Computed values

formula  symmetry  method  result
Ag2GaSe2S  Cc  r2SCAN  mean net atomic charge of Ag from Bader analysis 0.41 e; mean net atomic charge of Ga from Bader analysis 1.13 e; mean net atomic charge of Se from Bader analysis -0.61 e; mean net atomic charge of S from Bader analysis -0.74 e
Cs₂Mg(SeO₄)₂·6H₂O Tutton's salt  -  r2SCAN  mean net atomic charge of Cs from Bader analysis 0.91 e; mean net atomic charge of Mg from Bader analysis 1.78 e; mean net atomic charge of H from Bader analysis 0.64 e; mean net atomic charge of Se from Bader analysis 2.95 e; mean net atomic charge of O from Bader analysis -1.22 e
Y6Mn2In  Immm  r2SCAN  mean net atomic charge of Y from Bader analysis 1.05 e; mean net atomic charge of Mn from Bader analysis -1.96 e; mean net atomic charge of In from Bader analysis -2.39 e
CaRhAs₂  I4/mmm  r2SCAN  mean net atomic charge of Ca from Bader analysis 1.40 e; mean net atomic charge of Rh from Bader analysis -0.32 e; mean net atomic charge of As from Bader analysis -0.54 e
Cs₆GaBi₃  P2₁/m  r2SCAN+rVV10  mean net atomic charge of Cs from Bader analysis 0.65 e; mean net atomic charge of Ga from Bader analysis 0.08 e; mean net atomic charge of Bi from Bader analysis -1.33 e
Tb3Ru2Ge3  Cmcm  r2SCAN  mean net atomic charge of Tb from Bader analysis 1.50 e; mean net atomic charge of Ru from Bader analysis -0.98 e; mean net atomic charge of Ge from Bader analysis -0.85 e
MgCrF₅  P2₁2₁2₁  r2SCAN+U  mean net atomic charge of Mg from Bader analysis 1.80 e; mean net atomic charge of Cr from Bader analysis 2.08 e; mean net atomic charge of F from Bader analysis -0.78 e
YAuGa2  Cmcm  r2SCAN  mean net atomic charge of Y from Bader analysis 1.67 e; mean net atomic charge of Au from Bader analysis -1.37 e; mean net atomic charge of Ga from Bader analysis -0.15 e
ordered Ta₀.₅Nb₀.₅Mn  P4/mmm  r2SCAN  mean net atomic charge of Ta from Bader analysis 0.68 e; mean net atomic charge of Nb from Bader analysis 0.79 e; mean net atomic charge of Mn from Bader analysis -0.74 e
YAlO₃  R-3c  r2SCAN  mean net atomic charge of Y from Bader analysis 2.23 e; mean net atomic charge of Al from Bader analysis 2.60 e; mean net atomic charge of O from Bader analysis -1.61 e
Ca₂FePdO₆  C2/m  r2SCAN+U  mean net atomic charge of Ca from Bader analysis 1.61 e; mean net atomic charge of Fe from Bader analysis 1.95 e; mean net atomic charge of Pd from Bader analysis 1.51 e; mean net atomic charge of O from Bader analysis -1.12 e
C8H10O4  P-1  r2SCAN+rVV10  mean net atomic charge of C from Bader analysis 0.49 e; mean net atomic charge of H from Bader analysis 0.09 e; mean net atomic charge of O from Bader analysis -1.19 e
TiMnPd₄  C2/m  r2SCAN  mean net atomic charge of Ti from Bader analysis 1.56 e; mean net atomic charge of Mn from Bader analysis 0.83 e; mean net atomic charge of Pd from Bader analysis -0.60 e
Ba₃BiO₆  P2₁/c  r2SCAN  mean net atomic charge of Ba from Bader analysis 1.59 e; mean net atomic charge of Bi from Bader analysis 2.57 e; mean net atomic charge of O from Bader analysis -1.22 e
BaRu₂Sb₂  I4/mmm  r2SCAN+rVV10  mean net atomic charge of Ba from Bader analysis 1.30 e; mean net atomic charge of Ru from Bader analysis -0.50 e; mean net atomic charge of Sb from Bader analysis -0.15 e
fangite (Tl₃AsS₄)  -  r2SCAN+rVV10  mean net atomic charge of Tl from Bader analysis 0.62 e; mean net atomic charge of As from Bader analysis 1.17 e; mean net atomic charge of S from Bader analysis -0.76 e
Rb₂Pb₂Ge₂O₇  P-3m1  r2SCAN  mean net atomic charge of Rb from Bader analysis 0.87 e; mean net atomic charge of Pb from Bader analysis 1.25 e; mean net atomic charge of Ge from Bader analysis 2.46 e; mean net atomic charge of O from Bader analysis -1.31 e
Nb3VC2As2  P3m1  r2SCAN  mean net atomic charge of Nb from Bader analysis 1.49 e; mean net atomic charge of V from Bader analysis 1.34 e; mean net atomic charge of C from Bader analysis -1.84 e; mean net atomic charge of As from Bader analysis -1.07 e
W₂RhPt  P4/mmm  r2SCAN  mean net atomic charge of W from Bader analysis 0.77 e; mean net atomic charge of Rh from Bader analysis -0.49 e; mean net atomic charge of Pt from Bader analysis -1.04 e
CaScAl  P6₃/mmc  r2SCAN  mean net atomic charge of Ca from Bader analysis 1.22 e; mean net atomic charge of Sc from Bader analysis 1.17 e; mean net atomic charge of Al from Bader analysis -2.39 e
Sc₄Cu₂AuZn  R-3m  r2SCAN  mean net atomic charge of Sc from Bader analysis 1.53 e; mean net atomic charge of Cu from Bader analysis -1.33 e; mean net atomic charge of Au from Bader analysis -2.10 e; mean net atomic charge of Zn from Bader analysis -1.36 e
Na2PoCl6  Pnnm  r2SCAN+rVV10  mean net atomic charge of Na from Bader analysis 0.88 e; mean net atomic charge of Po from Bader analysis 2.03 e; mean net atomic charge of Cl from Bader analysis -0.63 e
La₂Pt₂Cu  C2/m  r2SCAN  mean net atomic charge of La from Bader analysis 1.55 e; mean net atomic charge of Pt from Bader analysis -1.42 e; mean net atomic charge of Cu from Bader analysis -0.26 e
ordered Sr₀.₅Ca₀.₅F₂  R-3m  r2SCAN  mean net atomic charge of Sr from Bader analysis 1.71 e; mean net atomic charge of Ca from Bader analysis 1.70 e; mean net atomic charge of F from Bader analysis -0.85 e
SrYInBr₆  P-31c  r2SCAN+rVV10  mean net atomic charge of Sr from Bader analysis 1.59 e; mean net atomic charge of Y from Bader analysis 2.09 e; mean net atomic charge of In from Bader analysis 0.78 e; mean net atomic charge of Br from Bader analysis -0.74 e
GaSi₂HS  R3m  r2SCAN+rVV10  mean net atomic charge of Ga from Bader analysis 0.91 e; mean net atomic charge of Si from Bader analysis 0.31 e; mean net atomic charge of H from Bader analysis -0.64 e; mean net atomic charge of S from Bader analysis -0.90 e
Zr2Ni4InAl  P-3m1  r2SCAN  mean net atomic charge of Zr from Bader analysis 1.61 e; mean net atomic charge of Ni from Bader analysis -1.17 e; mean net atomic charge of In from Bader analysis 0.06 e; mean net atomic charge of Al from Bader analysis 1.41 e
La₅Pt₂Au₂  Cmce  r2SCAN  mean net atomic charge of La from Bader analysis 1.39 e; mean net atomic charge of Pt from Bader analysis -1.85 e; mean net atomic charge of Au from Bader analysis -1.64 e
Ce₆Mg₂₃Si  Fm-3m  r2SCAN  mean net atomic charge of Ce from Bader analysis 1.09 e; mean net atomic charge of Mg from Bader analysis -0.20 e; mean net atomic charge of Si from Bader analysis -1.94 e
Am₂O₃  P-3m1  r2SCAN  mean net atomic charge of Am from Bader analysis 2.01 e; mean net atomic charge of O from Bader analysis -1.34 e
Pt8Te  I4/mmm  r2SCAN  mean net atomic charge of Pt from Bader analysis -0.11 e; mean net atomic charge of Te from Bader analysis 0.87 e
Li₂AgBr₂Cl  Cmc2₁  r2SCAN+rVV10  mean net atomic charge of Li from Bader analysis 0.90 e; mean net atomic charge of Ag from Bader analysis 0.53 e; mean net atomic charge of Br from Bader analysis -0.78 e; mean net atomic charge of Cl from Bader analysis -0.76 e